Calculated properties

Calculations on Se8Ta3W (Imm2) with r²SCAN+rVV10 (remark: doubtful) yield a mean density of states in a window of roughly ±0.4 eV centred on E_F of 0.528 states/eV per atom.
With DFT (PBE), we obtain for GeNi8Si7 (Pm) (+4.5% strain along [100], no Poisson relaxation) a mean density of states in a window of roughly ±0.4 eV centred on E_F of 0.306 states/eV per atom and a uniaxial stress (tension positive) of 10.01 GPa.
Calculations on CrN2Ta (P3m1) (FM) with SCAN yield a mean density of states in a window of roughly ±0.4 eV centred on E_F of 0.416 states/eV per atom, a spin polarization near the Fermi level of 4.37 % and a largest on-site spin moment of 1.873 μB.
Calculations on In2AlPSb2 (C2/m) with DFT (PBEsol) yield a mean density of states in a window of roughly ±0.4 eV centred on E_F of 0.318 states/eV per atom.
With AM05, we obtain for Al5Cu5Ru2 (R3) (biaxial ε_∥ = +2%, (0001) plane) a mean density of states in a window of roughly ±0.4 eV centred on E_F of 0.447 states/eV per atom.
Calculations on FeNi (Fmmm) with LAK yield a mean density of states in a window of roughly ±0.4 eV centred on E_F of 0.678 states/eV per atom, a spin polarization near the Fermi level of -64.52 % and a largest on-site spin moment of 2.969 μB. Experimentally, Fe0.5Ni0.5 (alloy, Fm-3m) has an ordered moment of 2.54 μB (single crystal, for Fe, 300 K, disordered, neutron scattering).
Calculations on LaMn3Si2 (P6/mmm) (AFM, alternating (0001) planes) with DFT (PBEsol) yield a mean density of states in a window of roughly ±0.4 eV centred on E_F of 1.038 states/eV per atom, a largest on-site spin moment of 1.781 μB and a ΔE vs. FM start of 53.03 meV per Mn atom.
Calculations on C2HfTa3 (P6_3/mmc) with revTPSS yield a mean density of states in a window of roughly ±0.4 eV centred on E_F of 0.579 states/eV per atom.
Calculations on Ti6AlSiC4 (P-6m2) (at 2 GPa) with DFT (PBE) yield a mean density of states in a window of roughly ±0.4 eV centred on E_F of 0.313 states/eV per atom.
Calculations on As2TaOsO8 (I-4) (on the lattice of Sb2TaOsO8) with DFT (PBE) yield a mean density of states in a window of roughly ±0.4 eV centred on E_F of 0.249 states/eV per atom, a spin polarization near the Fermi level of -16.37 % and a largest on-site spin moment of 0.511 μB.
With DFT (r2SCAN), we obtain for C6Ta4VW (P3m1) (biaxial ε_∥ = -3.6%, (0001) plane) a mean density of states in a window of roughly ±0.4 eV centred on E_F of 0.353 states/eV per atom.
Calculations on MoFeCo2P2 (P-62m) (+3% uniaxial strain along [0001], other dimensions held) with DFT (PBE) yield a mean density of states in a window of roughly ±0.4 eV centred on E_F of 0.763 states/eV per atom, a spin polarization near the Fermi level of -17.92 %, a largest on-site spin moment of 1.905 μB, a strain energy of 10.88 meV/atom and a uniaxial stress (tension positive) of 9.585 GPa.